Computed values

Q: What does PBEsol give for the (110) face of orthorhombic Mg3Gd2Ni2 in No. 65 (7.6 Å thick)?
A: The average nearest-neighbor distance is 2.669 Å, the film thickness (nucleus to nucleus) is 6.975 Å and the minimum nearest-neighbour distance is 2.396 Å.

Q: What does r²SCAN give for tetragonal CoNi2Al2 in No. 139?
A: The mean atomic volume is 11.3 Å³ per atom.

Q: What does SevenNet-l3i5 (machine-learned potential) give for monoclinic BaAu3TlIn2 in No. 6?
A: The enthalpy of formation is -0.44 eV per atom.

Q: What does PET-OMAD-S (machine-learned potential) give for a Zn substitutional on In in triclinic InPS2Se2 in No. 1 (1 of 6 replaced)?
A: The ΔE_sub is 0.34 eV.